| Formula | Space group | Functional | Bulk elastic modulus [GPa] |
|---|---|---|---|
| ordered PbTe0.5S0.5 | P4/mmm, #123 | MACE-MPA-0 (machine-learned potential) | 41 |